Calculated properties

According to DD-PBE0 on HSE06 geometries, a substitutional Cu impurity at the Si site in sinoite (disilicon dinitride oxide) (charge +1, spin 2, about C1 symmetry, nucleus: Si with 1 O at 1.61 Å and 3 N at 1.70 to 1.76 Å, 3.0 Å from the atom with the most spin) (remark: the isotropic part lacks core polarization) has an isotropic part of the ²⁹Si hyperfine tensor of 8.26 MHz and an axial component b of the ²⁹Si hyperfine tensor (A∥ = a + 2b) of 0.17 MHz.
According to HSE06 (partly with r²SCAN force constants) + T-matrix and Boltzmann transport, interstitial O in β-silicon nitride (charge -2, no free-carrier scattering, 1e20 defects/cm³, averaged over directions) (remark: the same calculation in r2SCAN missed its lab check on dopants that give free carriers; the defect's scattering is probably a little low; this method makes the pure crystal's conductivity far too high) has a lattice thermal conductivity κ_L at room temperature with the defect modeled as a massless force-constant perturbation of 127 W/m·K.
According to PBEsol ΔSCF on r²SCAN geometries, an O atom (bonded to 2 Hf at 2.02 to 2.07 Å and 1 Zr at 2.14 Å; 3.5 Å into the orthorhombic Hf0.5Zr0.5O2 from the electrode's outer plane that the polarization points away from) in a stack of orthorhombic Hf0.5Zr0.5O2 between TiN(111) electrodes (remark: atoms' shifts narrowly missed their lab check; one small model of the interface; the stack's own moments are left out; the oxide's binding energies are probably too high) has a Fermi-level-referenced O 1s binding energy (calibrated with one measured line) of 531.35 eV.
According to HSE06 ΔSCF on r²SCAN+rVV10 geometries, a C atom (in C9H23HfN2O; bonded to 3 H and N; 3.0 Å above the adsorbate-free surface's top heavy atom) of the adsorbed product of the step O-Hf(NEtMe)3* + iPrOH → O-Hf(NEtMe)2(OiPr)* + HNEtMe (earlier: Hf(NEtMe)4 binds at O-H and loses NEtMe as HNEtMe) on α-cristobalite SiO2(101) with 4.9 single silanols per nm² (coverage 0.61 per nm²) (remark: its lab check passed, but had no case like this; the product may have lower forms) has a BE(C 1s) relative to E_vac of the surface prior to adsorption (single-line experimental calibration) of 291.03 eV.
At the RPBE//rev-vdW-DF2 level, CN on CsCl-type RuSi(110) with mixed Ru/Si termination (0.97 nm² cell) (remark: not checked against measurements; the surface itself rearranges; at best metastable in rev-vdW-DF2) shows an adsorbate formation energy, averaged over all adsorbates at 12.3/nm², with respect to CH4(g), NH3(g) and H2(g) of 3.92 eV.
According to CCSD(T)//PBE0-D3(BJ), the gas-phase reaction WO2(OiPr)2 → WO2H(OiPr) + Me2CO (remark: not checked against measurements) has a 298 K reaction enthalpy of 172.3 kJ mol⁻¹.
According to ωB97M-V//ωB97X-D3(BJ), the gas-phase dissociation PH2(vinyl) → PH(vinyl) + H (remark: not checked against measurements) has a bond dissociation energy D_0 of 3.24 eV.
At the HISS level, O vacancy with added H near the amorphous Al2O3/amorphous InGaZnO4 interface (2.0 Å into the amorphous Al2O3 from interface 2) (remark: one site in one model; a lower structure may be missing; the passivant doesn't stay bonded at the defect; includes a wider rearrangement of the stack; not checked against measurements) shows a detachment energy of hydrogen as a free atom, with the charge state staying at +2 of 1.10 eV.